First-principles data

Within r2SCAN+rVV10, HF-exposed β-Si3N4(10-10) with 4.5 NH2/nm² and 4.5 NH/nm², after 0.8 HF/nm² had adsorbed (in-plane supercell area: 1.32 nm2) is found to have an average Bader charge on added H atoms coordinated to 1 N of 0.35 e and a d(H-N), mean for added H bonded to 1 N of 1.014 Å.

AlN(0001) with 75% of the surface Al atoms terminated by OH and 25% by H2O, after adsorption of 1.0 HCl/nm² (in-plane supercell area: 1.00 nm2) was studied in r2SCAN+rVV10 (remark: a rebuilt layer, which a real surface needn't reach; the polar slab has an unscreened field; the starting surface has a lower form), where its average Bader charge on added Cl atoms coordinated to 1 Al equals -0.84 e and its d(Cl-Al), mean for added Cl bonded to 1 Al equals 2.145 Å.